Computed values

formula	case	method	remark	energy of mixing from PtSe2 and PtS2 as such sheets [meV/atom]
Pt3SeS5	sheet	r2SCAN	doubtful: it includes the strain energy of another functional's geometry	3.837